Calculated properties

We ran PBE on InAlAsSb [Pmm2, no. 25] (under biaxial strain of -1.5% in the (100) plane) and found that its d_max from As to its first coordination shell is 2.659 Å and its out-of-plane strain ε⊥ for the (100) orientation is 1.049 %.

When Ga4AsSb3 [Cm, no. 8] (at 2 gigapascals) is calculated with r2SCAN, the d_max from As to its first coordination shell is 2.507 Å and the volumetric strain is -3.190 %.

We ran r2SCAN on Pd2As [Cmc21] (+0.75% biaxial strain in the (001) plane) and found that its d_max from As to its first coordination shell is 2.974 Å and its out-of-plane strain ε⊥ for the (001) orientation is -0.746 %.

When LiLaVAs2 [Pmmm, no. 47] (under biaxial strain of +1.2% in the (100) plane) is calculated with PBEsol, the d_max from As to its first coordination shell is 3.200 Å and the out-of-plane strain ε⊥ for the (100) orientation is -0.801 %.

When In4Al2N4AsP [Cm, no. 8] (under uniaxial strain of +1% in the [010] direction) is calculated with r2SCAN, the d_max from As to its first coordination shell is 2.573 Å and the average Poisson strain is -0.295 %.

We ran PBE on In6GaPAs6 [Imm2, no. 44] and found that its d_max from As to its first coordination shell is 2.671 Å.

When InGaAs2 [Cm, no. 8] (under uniaxial strain of +2.4% in the [010] direction) is calculated with PBEsol, the d_max from As to its first coordination shell is 2.650 Å and the average Poisson strain is -0.682 %.

When As [Cmce] (at 0.5 GPa) is calculated with PBE+D3(BJ), the d_max from As to its first coordination shell is 2.510 Å and the volumetric strain is -1.411 %.

We ran PBEsol on GaAlAsP [Pm, no. 6] (under uniaxial strain of -3% in the [010] direction) and found that its d_max from As to its first coordination shell is 2.439 Å and its average Poisson strain is 0.724 %.

When RhCoAs [Pnma, no. 62] (under uniaxial strain of +2.4% in the [010] direction) is calculated with PBE, the d_max from As to its first coordination shell is 2.693 Å and the average Poisson strain is -0.820 %.

We ran PBE+D3(BJ) on Zn2AsBr [P2] (+1.6% biaxial strain in the (001) plane) and found that its d_max from As to its first coordination shell is 2.540 Å and its out-of-plane strain ε⊥ for the (001) orientation is -0.942 %.

We ran r2SCAN on Ag3As [Pmm2] (+2% biaxial strain in the (001) plane) and found that its d_max from As to its first coordination shell is 3.048 Å and its out-of-plane strain ε⊥ for the (001) orientation is -2.683 %.